DFT results

Compound	Space group	System	Method	Remark	Result
bare amorphous InGaZnO₄ substrate	-	C atom (bonded to H, O and 2 C) of intact adsorbed AlMe2(OiPr), at a coverage of 0.86/nm²	r2SCAN on r2SCAN+rVV10 geometries	one small patch, and a learned potential made the glass	ground-state q_Bader(C) 0.46 e; q_Bader(C) with the core hole (hole charge included) -0.57 e; ΔN_Bader of the adsorbate (core-hole state minus ground state, overestimates charge transfer) 0.14
wurtzite CoO(0001) with 5.7 bridging OH per nm² (a model of cobalt's native oxide), carrying the product of MoCl5 → MoCl4* + Cl*	-	reaction MoCl4* + H2 → MoHCl3* + HCl, 1.40 nm² surface unit cell	optB88-vdW//r2SCAN+rVV10	not checked against measurements; other bonds change too; the precursor's own reaction is doubtful; this method nearly closes the oxide's gap	ΔE, separated reactants → adsorbed products 0.48 eV; E(separated products) − E(separated reactants) 1.41 eV; desorption energy E_des of the gas-phase product 0.93 eV
m-HfO₂	-	Va_O-Al_Hf, charge 0, spin 1/2, on the O site with 3 Hf at a mean 2.08 Å, about C1 symmetry, nucleus: Hf with 6 O at 2.03 to 2.22 Å, with the most spin	r2SCAN on HSE06 geometries	-	Voronoi spin population of the atom 0.322 electrons
fcc Cu(111) / D022 Al3V(112) junction	-	bottom-to-top order, 19:4 surface-cell match, maximum strain 2%, 23° twist between close-packed rows of successive crystals	r²SCAN	this method missed its lab check; an idealized interface	work of adhesion between lower Cu and upper Al₃V 2.62 J/m^2
gaseous NbO(NH2)2⁻	-	anion of: diamidooxoniobium	ωB97M-V//ωB97X-D3(BJ)	-	spin multiplicity of the ground state 1
Rh	Fm-3m	under [110] uniaxial tensile stress	r²SCAN	-	tensile modulus at low strain 432 GPa
free pair of neutral beryllium and iridium atoms	-	lowest electronic state found, head-on collision, vs. center-of-mass energy	scalar-relativistic PBE0	not checked against measurements	classical turning point at 300 eV 0.583 Å; classical turning point at 1000 eV 0.3912 Å; classical turning point at 3000 eV 0.2506 Å
polar Pca2₁ HfO₂ containing Er on 18.8% of cation sites together with compensating O-site vacancies on 4.69% of O sites	-	mechanically free, single Hf₂₆Er₆O₆₁ SQS, monodomain, long axis as 1, polarization as 3, sign of P taken from the fluorite reference	GGA-PBEsol	not checked against measurements; the polar phase is strongly distorted	piezoelectric tensor element e31 1.62 C/m2; piezoelectric tensor element e32 0.43 C/m2; piezoelectric tensor element e15 0.39 C/m2; piezoelectric tensor element e24 0.76 C/m2
bilayer of MoSSe (S-Mo-Se from the bottom) on MoSe2 sliding from AbA BcB to AbA CaC stacking	-	stacking order: bottom → top, anions: uppercase, in-plane lattices: strained to match	r2SCAN+rVV10	not checked against measurements	a 3.267 Å; equi-biaxial in-plane strain ε_∥ in MoSe₂ -1.06 %; biaxial strain of the MoSSe (S-Mo-Se from the bottom) layer 0.98 %; magnitude of the electrostatic potential step across a lone MoSSe layer on this lattice 0.733 V; shift in the vacuum electrostatic potential step, Δ(V_above − V_below) 116.3 mV; switchable P_2D (half the absolute change in vertical dipole per area) 0.515 pC/m
NiSi₂	-	close-packed B-type step (triangular microfacet) on the (111) surface, fluorite structure, unreconstructed, terrace ending in a whole Si-Ni-Si layer, one layer high, from the vicinal (553) surface with terraces 14.3 Å wide, lowest-energy edge termination in PBEsol at midway chemical potentials, whose least coordinated atom is Ni with 6 neighbours, stoichiometric, mean over the Si atoms with 6 neighbours within 2.80 Å	GGA-PBEsol	-	outward displacement from the bulk position normal to the vicinal surface -0.13 Å; average change from bulk in the lengths of bonds to neighboring atoms -1.8 %
interstitial O in amorphous In-Ga-Zn oxide (In:Ga:Zn = 2:1:1)	-	at a site where it rests at charge 0 as a peroxide ion, with O bonded to In at 2.12 Å, In at 2.22 Å, and O bonded to Zn at 2.01 Å, In at 2.16 Å	HISS	a learned potential made the glass; not checked against measurements, and a related check on crystals missed; a single hole may be bound too weakly; one site in one model	(0/1-) defect level below the bottom of the conduction band 0.12 eV; (1-/2-) defect level below the bottom of the conduction band 1.59 eV; acceptor ionization energy (0/1-) 3.04 eV; (1-/2-) defect level above the top of the valence band 1.57 eV
free pair of neutral magnesium and palladium atoms	-	for the lowest-energy unrestricted determinant found	scalar-relativistic Hartree-Fock	unlike r2SCAN's	net number of unpaired electrons at 0.6 Å 4; net number of unpaired electrons at 1.1 Å 2
gaseous MoI4⁻	-	quartet, anion of: molybdenum tetraiodide	B2GP-PLYP-D3(BJ)//ωB97X-D3(BJ)	the doublet is spin-contaminated, so the true gap may differ much	electronic energy of the doublet relative to the quartet 0.44 eV
β-Si3N4(0001) with 6.0 NH2 and 6.0 NH per nm²	-	band of the symmetric N-H stretch of weakly hydrogen-bonded NH2 bonded to Si (4 modes per cell) at the reacting site before the step N-MoF5* + N2H4 → N-MoF4(NHNH2)* + HF (earlier: MoF6 binds at N-H and loses F as HF; one surface proton had also moved), 1.5 nm² cell	r2SCAN+rVV10	such values missed their lab check in r2SCAN+rVV10; rough for a hydrogen-bonded group	Morse-estimated fundamental ν_01 3361 cm-1
MgO	Fm-3m	C on O's site, in its lowest form at each charge	r²SCAN	the supercell may bias an open shell's anisotropy; not checked against measurements	slope of the defect formation energy versus biaxial strain in the (001) plane (tensile positive) for charge state 0 -98 meV/%; strain sensitivity of the defect formation energy under [110] uniaxial tensile stress, signed minimum over orientations (q = 0) -72 meV/%; rate of change of the formation energy with uniaxial-stress tensile strain along [110], q = 0, highest value over orientations -21 meV/%
Si-H bond breaking by aqueous OH⁻ etchant on silicon (Si(SiH₃)(OH)₂-H cluster model)	-	3 additional explicit water molecules, 1 M etchant, associative mechanism	DLPNO-CCSD(T)/CBS//B3LYP-D4 plus ωB97M-V/SMD solvation	this method missed its lab check	Gibbs free energy of the product complex relative to the separated reactants at 25 °C -101.6 kJ/mol
wurtzite AlN with B on 16.7% of the cation sites	-	(0001) film at +1% biaxial strain, one quasi-random Al40B8N48 cell	LDA	not checked against measurements	unit-cell edge length a 3.032 Å; c 4.781 Å
gas-phase dissociative electron attachment e⁻ + NEtMe2 → CH2NMe2⁻ + CH3	-	parent molecule: ethyldimethylamine	B2GP-PLYP-D3(BJ)//ωB97X-D3(BJ)	not checked against measurements	E_th (thermochemical, 0 K) 3.67 eV
copper at the Σ7 (321)[-111] symmetric tilt grain boundary in fcc iridium	-	Ir-site substitution at the site of greatest compression, GB area per solute 0.83 nm²	r²SCAN	this method missed its lab check	dopant or impurity segregation energy, bulk Ir substitutional site as zero (negative if trapped) 0.04 eV
Mg-doped tetragonal (P42/nmc) Hf₀.₅Zr₀.₅O₂ with Mg on 3.12% of cation sites and compensating vacancies on 1.56% of O sites	-	film constrained in plane to the (111) net of the polar phase, biaxially strained by 0%, own lowest-energy orientation, alloy modeled by one Zr₁₆Hf₁₅MgO₆₃ SQS	r2SCAN+rVV10	-	volume/cation 33.20 Å3; in-plane film stress, averaged over the two in-plane directions (tensile > 0) 0.0 GPa
α-cristobalite SiO2(101) with 4.9 single silanols per nm²	-	reaction O-Sn(NMe2)3* + H → O-Sn(NMe2)2* + HNMe2 (ligand's removal by a hydrogen atom; following O-H* + Sn(NMe2)4 → O-Sn(NMe2)3* + HNMe2; the grafted Sn is bonded to one O of the surface), 1.63 nm² cell	r2SCAN+rVV10	not checked against measurements; the surface has already gained unpaired spins	binding energy before reaction (negative if bound) -1.09 eV
polar Pca2₁ ZrO₂ containing Ba on 3.12% of cation sites together with compensating O-site vacancies on 1.56% of O sites	-	(111)-oriented film at 0% biaxial strain, single Zr₃₁BaO₆₃ special quasirandom structure, lowest unconstrained polarization-switching path found for 32 formula units	r2SCAN+rVV10	-	transition-state volume per cation 34.52 Å3; calculated band gap E_g (at the transition state) 4.2 eV
amorphous oxide of In and Zn in the atomic ratio 1:1	-	O atom (neighbours Zn at 1.95 Å (which has 5 O), Zn at 2.02 Å (4 O), In at 2.16 Å (4 O), In at 2.17 Å (5 O)), defect-free, melt-quenched sample 2, broadened by 1 eV, energy scale aligned to the experimental peak of ZnO	LAK with a full core hole on r2SCAN geometries	such values missed their lab check; a learned potential made the glass	E_onset (O K-edge, σ = 0.25 Mb) 531.86 eV; spectral centroid E_c of the oxygen K-edge absorption in the range 528 to 548 eV 538.35 eV; 1st peak energy in O K-XANES (of 3 peaks) 533.4 eV; energy of the 2nd of 3 maxima in the oxygen K-edge X-ray absorption spectrum 536.2 eV; energy of the 3rd of 3 absorption maxima at the oxygen K edge 545.5 eV
the gas-phase dissociation GeHBr3 → GeBr3 + H	-	-	PBE0-D3(BJ)//ωB97X-D3(BJ)	not checked against measurements	dissociation energy at 0 K 2.99 eV